Computed values

Within transition-state theory on r²SCAN+rVV10, a single Mo adatom on one layer of pseudomorphic Ru on Cu(111) (remark: not checked against measurements; the adatom is partly embedded, or the surface buckles under it; the slab's magnetism may be an artefact; the added element's arrangement is assumed; the prefactor is assumed, and may be tenfold off) is found to have a rate per path of hopping in the easiest direction (25 °C) of 0.096 s⁻¹, a rate per path of hopping in the easiest direction (100 °C) of 72 s⁻¹, a rate per path of hopping in the easiest direction (250 °C) of 150000 s⁻¹ and a rate per path of hopping in the easiest direction (400 °C) of 1.1e+07 s⁻¹.

a single ruthenium adatom on Ta(110) whose surface layer is a quarter Mo was studied in transition-state theory on r²SCAN+rVV10 (remark: not checked against measurements; the added element's arrangement is assumed), where its rate per path of hopping in the easiest direction (25 °C) equals 0.020 s⁻¹, its rate per path of hopping in the easiest direction (100 °C) equals 12 s⁻¹, its rate per path of hopping in the easiest direction (250 °C) equals 20000 s⁻¹ and its rate per path of hopping in the easiest direction (400 °C) equals 1.2e+06 s⁻¹.

a single Mo adatom on Ru(0001) with Ge in a quarter of its top layer was studied in transition-state theory on RPBE with PBEsol's prefactor (remark: not checked against measurements; the added element's arrangement is assumed), where its rate per path of hopping in the easiest direction (25 °C) equals 790 s⁻¹, its rate per path of hopping in the easiest direction (100 °C) equals 66000 s⁻¹, its rate per path of hopping in the easiest direction (250 °C) equals 1e+07 s⁻¹ and its rate per path of hopping in the easiest direction (400 °C) equals 1.7e+08 s⁻¹.

a single ruthenium adatom on Co(0001) whose surface layer is a quarter Al was studied in transition-state theory on r²SCAN+rVV10 with RPBE's prefactor (remark: not checked against measurements; the added element's arrangement is assumed), where its rate per path of hopping in the easiest direction (25 °C) equals 0.18 s⁻¹, its rate per path of hopping in the easiest direction (100 °C) equals 74 s⁻¹, its rate per path of hopping in the easiest direction (250 °C) equals 70000 s⁻¹ and its rate per path of hopping in the easiest direction (400 °C) equals 3.1e+06 s⁻¹.

a single Ru adatom on Pt(100) was studied in transition-state theory on PBEsol with r²SCAN+rVV10's prefactor (remark: the same calculation in r2SCAN+rVV10 missed its lab check on barriers), where its rate per path of hopping in the easiest direction (25 °C) equals 1.5e-10 s⁻¹, its rate per path of hopping in the easiest direction (100 °C) equals 4.5e-06 s⁻¹, its rate per path of hopping in the easiest direction (250 °C) equals 0.59 s⁻¹ and its rate per path of hopping in the easiest direction (400 °C) equals 410 s⁻¹.

Ce/Ag(111) (single adatom) was studied in transition-state theory on RPBE with r²SCAN+rVV10's prefactor (remark: the same calculation in r2SCAN+rVV10 missed its lab check on barriers; only a scale, as the barrier is under 3 kT), where its rate per path of hopping in the easiest direction (25 °C) equals 6e+11 s⁻¹, its rate per path of hopping in the easiest direction (100 °C) equals 6.5e+11 s⁻¹, its rate per path of hopping in the easiest direction (250 °C) equals 7.1e+11 s⁻¹ and its rate per path of hopping in the easiest direction (400 °C) equals 7.5e+11 s⁻¹.

Within transition-state theory on r²SCAN+rVV10 with PBEsol's prefactor, an Rh adatom on Rh(110) (remark: this method missed its lab check on barriers; functionals disagree on its spin; the slab's magnetism may be an artefact) is found to have a rate per path of hopping in the easiest direction (25 °C) of 140 s⁻¹, a rate per path of hopping in the easiest direction (100 °C) of 14000 s⁻¹, a rate per path of hopping in the easiest direction (250 °C) of 2.8e+06 s⁻¹ and a rate per path of hopping in the easiest direction (400 °C) of 5.2e+07 s⁻¹.

Within transition-state theory on r²SCAN+rVV10 with PBEsol's prefactor, a single Rh adatom on two layers of pseudomorphic Rh on Ir(111) (remark: not checked against measurements; the program warned about an electronic state; functionals disagree on its spin; the slab's magnetism may be an artefact; the added element's arrangement is assumed) is found to have a rate per path of hopping in the easiest direction (25 °C) of 2.8e+08 s⁻¹, a rate per path of hopping in the easiest direction (100 °C) of 1.8e+09 s⁻¹, a rate per path of hopping in the easiest direction (250 °C) of 1.5e+10 s⁻¹ and a rate per path of hopping in the easiest direction (400 °C) of 4.7e+10 s⁻¹.

Within transition-state theory on RPBE with r²SCAN+rVV10's prefactor, a single ruthenium adatom on Mo(110) whose surface layer is a quarter Ir (remark: not checked against measurements; the added element's arrangement is assumed) is found to have a rate per path of hopping in the easiest direction (25 °C) of 0.043 s⁻¹, a rate per path of hopping in the easiest direction (100 °C) of 24 s⁻¹, a rate per path of hopping in the easiest direction (250 °C) of 34000 s⁻¹ and a rate per path of hopping in the easiest direction (400 °C) of 1.9e+06 s⁻¹.

an Pd adatom on Pd(111) was studied in transition-state theory on RPBE with PBEsol's prefactor (remark: the same calculation in r2SCAN+rVV10 missed its lab check on barriers; the slab's magnetism may be an artefact; only a scale, as the barrier is under 3 kT), where its rate per path of hopping in the easiest direction (250 °C) equals 2e+11 s⁻¹ and its rate per path of hopping in the easiest direction (400 °C) equals 3.3e+11 s⁻¹.

Within transition-state theory on RPBE with r²SCAN+rVV10's prefactor, a lone Rh adatom on the bare (010) face of NiSi (space group No. 62 in the Pnma setting, b shortest) (remark: the same calculation in r2SCAN+rVV10 missed its lab check on barriers; probably depends on the cell's size; the thin slab distorts; the surface is metastable, as it has a lower form) is found to have a rate per path of hopping in the easiest direction (25 °C) of 5.5e-07 s⁻¹, a rate per path of hopping in the easiest direction (100 °C) of 0.0035 s⁻¹, a rate per path of hopping in the easiest direction (250 °C) of 75 s⁻¹ and a rate per path of hopping in the easiest direction (400 °C) of 19000 s⁻¹.

a single Cu adatom on monolayer h-BN was studied in transition-state theory on r²SCAN+rVV10 (remark: this method missed its lab check on barriers), where its rate per path of hopping in the easiest direction (25 °C) equals 6.5e+09 s⁻¹, its rate per path of hopping in the easiest direction (100 °C) equals 2.1e+10 s⁻¹ and its rate per path of hopping in the easiest direction (250 °C) equals 7.6e+10 s⁻¹.

a single Al adatom on Ni(111) was studied in transition-state theory on r²SCAN+rVV10 with RPBE's prefactor (remark: this method missed its lab check on barriers; only a scale, as the barrier is under 3 kT), where its rate per path of hopping in the easiest direction (100 °C) equals 2.2e+11 s⁻¹, its rate per path of hopping in the easiest direction (250 °C) equals 4.6e+11 s⁻¹ and its rate per path of hopping in the easiest direction (400 °C) equals 6.9e+11 s⁻¹.

Within transition-state theory on RPBE with r²SCAN+rVV10's prefactor, a single W adatom on the W_0.75Ge_0.25 surface alloy on W(110) (alloyed in the top layer only) (remark: not checked against measurements; the added element's arrangement is assumed) is found to have a rate per path of hopping in the easiest direction (25 °C) of 4.6e-05 s⁻¹, a rate per path of hopping in the easiest direction (100 °C) of 0.10 s⁻¹, a rate per path of hopping in the easiest direction (250 °C) of 690 s⁻¹ and a rate per path of hopping in the easiest direction (400 °C) of 92000 s⁻¹.

Within transition-state theory on RPBE with rev-vdW-DF2's prefactor, a single Cu adatom on θ-TaN(0001), with a full layer of NH in the places of the next N (remark: the same calculation in r2SCAN+rVV10 missed its lab check on barriers; an idealized termination) is found to have a rate per path of hopping in the easiest direction (25 °C) of 2.6e+08 s⁻¹, a rate per path of hopping in the easiest direction (100 °C) of 2.1e+09 s⁻¹, a rate per path of hopping in the easiest direction (250 °C) of 2.3e+10 s⁻¹ and a rate per path of hopping in the easiest direction (400 °C) of 8.6e+10 s⁻¹.

Within transition-state theory on rev-vdW-DF2 with r²SCAN+rVV10's prefactor, a single Pd adatom on clean Si(100)-p(2×2) with buckled dimers (remark: the same calculation in r2SCAN+rVV10 missed its lab check on barriers) is found to have a rate per path of hopping in the easiest direction (25 °C) of 61000 s⁻¹, a rate per path of hopping in the easiest direction (100 °C) of 1.9e+06 s⁻¹, a rate per path of hopping in the easiest direction (250 °C) of 9.8e+07 s⁻¹ and a rate per path of hopping in the easiest direction (400 °C) of 8.6e+08 s⁻¹.